| crystal | symmetry | method | result |
|---|---|---|---|
| AsS2 | C2 | r2SCAN+rVV10 | average volume of arsenic atoms by Bader partitioning 19.9 Å³; average volume of sulfur atoms by Bader partitioning 25.2 Å³ |
| La2Pd9Sn4 | P-3m1 | DFT (r2SCAN) | average volume of lanthanum atoms by Bader partitioning 21.4 Å³; average volume of palladium atoms by Bader partitioning 19.8 Å³; average volume of tin atoms by Bader partitioning 19.7 Å³ |
| Y4RhTe2S | P2/m | r2SCAN+rVV10 | average volume of yttrium atoms by Bader partitioning 16.2 Å³; average volume of rhodium atoms by Bader partitioning 33.8 Å³; average volume of tellurium atoms by Bader partitioning 39.6 Å³; average volume of sulfur atoms by Bader partitioning 28.7 Å³ |
| Ti5NbSn2 | I4/mmm | DFT (r2SCAN) | average volume of titanium atoms by Bader partitioning 13.8 Å³; average volume of niobium atoms by Bader partitioning 23.3 Å³; average volume of tin atoms by Bader partitioning 26.4 Å³ |
| La2Cu2Ga | Immm | DFT (r2SCAN) | average volume of lanthanum atoms by Bader partitioning 24.2 Å³; average volume of copper atoms by Bader partitioning 19.0 Å³; average volume of gallium atoms by Bader partitioning 23.4 Å³ |
| AgCu3Cr4O12 | Im-3 | r2SCAN+U | average volume of silver atoms by Bader partitioning 14.0 Å³; average volume of copper atoms by Bader partitioning 8.5 Å³; average volume of chromium atoms by Bader partitioning 7.0 Å³; average volume of oxygen atoms by Bader partitioning 10.1 Å³ |
| V2NiRh5 | I4/mmm | DFT (r2SCAN) | average volume of vanadium atoms by Bader partitioning 9.2 Å³; average volume of nickel atoms by Bader partitioning 11.4 Å³; average volume of rhodium atoms by Bader partitioning 15.0 Å³ |
| Ba2BN2H | Pnma | DFT (r2SCAN) | average volume of barium atoms by Bader partitioning 26.8 Å³; average volume of boron atoms by Bader partitioning 3.9 Å³; average volume of nitrogen atoms by Bader partitioning 22.8 Å³; average volume of hydrogen atoms by Bader partitioning 14.6 Å³ |
| Zr2Nb2Ru | I4/mmm | DFT (r2SCAN) | average volume of zirconium atoms by Bader partitioning 15.0 Å³; average volume of niobium atoms by Bader partitioning 19.9 Å³; average volume of ruthenium atoms by Bader partitioning 23.2 Å³ |
| La3Sc2Ga4 | C2/m | DFT (r2SCAN) | average volume of lanthanum atoms by Bader partitioning 26.4 Å³; average volume of scandium atoms by Bader partitioning 14.3 Å³; average volume of gallium atoms by Bader partitioning 31.7 Å³ |
| K3NiPd3O8 | C2/m | r2SCAN+U | average volume of potassium atoms by Bader partitioning 17.3 Å³; average volume of nickel atoms by Bader partitioning 9.5 Å³; average volume of palladium atoms by Bader partitioning 12.0 Å³; average volume of oxygen atoms by Bader partitioning 12.7 Å³ |
| Ba2CaPd3Bi4 | P-4m2 | r2SCAN+rVV10 | average volume of barium atoms by Bader partitioning 28.4 Å³; average volume of calcium atoms by Bader partitioning 14.8 Å³; average volume of palladium atoms by Bader partitioning 25.7 Å³; average volume of bismuth atoms by Bader partitioning 33.4 Å³ |